Calculated properties

| Compound | Space group | Theory | ΔEf [eV atom⁻¹] |
|---|---|---|---|
| orthorhombic CeGd2Au2 | Pbam, no. 55 | DFT-r2SCAN | -0.7 |
| monoclinic Mg2B6O11 | C2, no. 5 | r2SCAN0 | -2.7 |
| rhombohedral MgTi2SnO6 | R-3, no. 148 | DFT-r2SCAN | -2.9 |
| orthorhombic MnClF | Pmn2_1, no. 31 | DFT-r2SCAN | -2.2 |
| monoclinic Ni2ZnSi | P2_1, no. 4 | DFT-r2SCAN | -0.4 |
| trigonal Li2CuN | P-3m1, no. 164 | DFT-HSE06 | -0.3 |
| scheelite-type RbOsO4 | - | DFT-r2SCAN | -1.4 |
| tetragonal TaVFe6 | P4/mmm, no. 123 | DFT-r2SCAN | -0.1 |